crystal; space group; case; functional; result
Sr2ZrTiO6; Pmm2, No. 25; -; DFT-PBEsol; "a-axis lattice constant 4.014 Å; b-axis length 7.955 Å; unit cell dimension c 4.118 Å; theoretical density 5.182 g/cc; mean distance to the closest neighbouring atom 2.079 Å"
Au3CuSn4; P2/m, No. 10; +3% [001] uniaxial strain; DFT-r2SCAN; "a-axis lattice constant 5.442 Å; b-axis length 4.228 Å; unit cell dimension c 7.664 Å; theoretical density 10.63 g/cc; mean distance to the closest neighbouring atom 2.743 Å; shortest Au–neighbor distance in the first coordination shell 2.721 Å"
TiCo2Al; P4/mmm, No. 123; -; DFT-PBE; "a-axis lattice constant 4.108 Å; unit cell dimension c 2.939 Å; theoretical density 6.453 g/cc; mean distance to the closest neighbouring atom 2.525 Å"
V2CO; R-3m; -1.5% biaxial strain in the (0001) plane; DFT-PBEsol; "a-axis lattice constant 2.881 Å; unit cell dimension c 14.77 Å; theoretical density 6.094 g/cc; mean distance to the closest neighbouring atom 2.021 Å; shortest O–neighbor distance in the first coordination shell 2.182 Å; largest O–ligand distance in the first coordination shell 2.182 Å"